Computed values

Within DFT (LDA), Ga4TeSe2S (space group Cm) ((001) biaxial strain, ε = -1.2%) is found to have a strain energy of 2.228 meV per atom and an average in-plane stress (tensile positive) of -1.245 GPa. Within DFT-r2SCAN, SnAu2Ag (space group Pmm2) is found to have an a of 4.896 Å, a cell parameter along the c axis of 5.264 Å, a density ρ of 13.56 g cm⁻³, an average distance from each atom to its closest neighbor of 2.928 Å and a longest Ag bond length in the first coordination shell of 3.034 Å.